DFT results

SrNiF4 (Cmc2_1) was studied in r2SCAN+U, where its bulk modulus B equals 77 GPa. Within r2SCAN, Ca5Ni3 (C2/m) is found to have a bulk modulus B of 27 GPa. LaMg3Ni (P2_1/m) was studied in r2SCAN, where its bulk modulus B equals 46 GPa. Within r2SCAN, CrRh6Zn5 (Cmmm) is found to have a bulk modulus B of 198 GPa. Within r2SCAN+U, Cu6CrO8 (Fm-3m) is found to have a bulk modulus B of 155 GPa. Sr3Rh4Pb13 (Pm-3n) was studied in r2SCAN, where its bulk modulus B equals 62 GPa. K2NaCl3 (P-3m1) was studied in r2SCAN, where its bulk modulus B equals 21 GPa. Mg2SnSiN4 (I-42m) was studied in r2SCAN, where its bulk modulus B equals 164 GPa. TaNb2O6 (P4_2/mnm) was studied in r2SCAN, where its bulk modulus B equals 243 GPa. Within r2SCAN+rVV10, cubic perovskite CsCaBr3 (Pm-3m) is found to have a bulk modulus B of 24 GPa. chervetite (Pb2V2O7) was studied in r2SCAN+U+rVV10, where its bulk modulus B equals 56 GPa. NiMnF6 (R-3) was studied in r2SCAN+U, where its bulk modulus B equals 40 GPa.